Cs₂₀IrAs₃S₁₆F₈ (C2, no. 5) by r²SCAN => density ρ 3.61 g/cc, formation energy ΔEcp relative to the most competing phases 72 meV per atom, cohesive energy 3.33 eV atom⁻¹
W(AsO3)(AsO4) (P213) by r2SCAN+U (remark: the crystal is unstable) => energy required to liberate one O₂ molecule 0.60 eV per molecule